Simulation summary

Co2FeSn (P4/mmm) by PBEsol+DMFT -> largest screened d-shell local moment in the paramagnetic phase 2.615 Bohr magnetons, instantaneous d-shell moment (maximum over sites) 2.790 Bohr magnetons
Sc2TiB6 (P6/mmm) by PBEsol+DMFT -> largest screened d-shell local moment in the paramagnetic phase 0.064 Bohr magnetons, instantaneous d-shell moment (maximum over sites) 1.535 Bohr magnetons, quasi-particle mass in units of the bare band mass 1.038
MoCu2Ni (P4/mmm), using the MoRu2Ni cell parameters by PBEsol+DMFT -> largest screened d-shell local moment in the paramagnetic phase 1.515 Bohr magnetons, instantaneous d-shell moment (maximum over sites) 2.344 Bohr magnetons
FeAgNi (I4mm), using the FeRhNi cell parameters by PBEsol+DMFT -> largest screened d-shell local moment in the paramagnetic phase 2.214 Bohr magnetons, instantaneous d-shell moment (maximum over sites) 2.548 Bohr magnetons